{"compound": "CuMg₂InSe₄", "space_group": "Cm", "method": "r2SCAN with the gap of HSE06, with independent particles", "maximum refractive index over all polarization directions at a wavelength of 1310 nm": 2.69}